Simulation summary

When CrMo2NPd in P4/mmm is calculated with MACE-MPA-0 (machine-learned potential), the bulk modulus K is 242 GPa.